At the rev-vdW-DF2 on r2SCAN+rVV10 geometries level, single Na atom on suspended single-layer 1H-MoSe2 with one V_Se in the top face (remark: the same calculation in r2SCAN+rVV10 missed its lab check) shows a −ΔE_ads at the most stable site, relative to the free atom of 2.01 eV, a transition-state energy relative to the isolated atom, for passage through the sheet of 3.58 eV, an energy of the lowest-energy site referenced to the adatom on the pristine sheet of -1.14 eV and a transition-state energy of through-layer migration, adatom on the pristine layer as reference of 4.45 eV. According to PBEsol, the band of the rock of CH3 bonded to N (the highest in wavenumber of 3 such; 3 modes per cell) at the reacting site after the step N-H* + Hf(NMe2)4 → N-Hf(NMe2)3* + HNMe2 on (0001) face of beta-Si3N4 carrying 6.0 NH2 sites and 6.0 NH sites per nm² (1.5 nm² cell) (remark: not checked against measurements; the product may have lower forms; rough, from few k-points) has an in-plane IR intensity per cell (x + y) of 160 km/mol.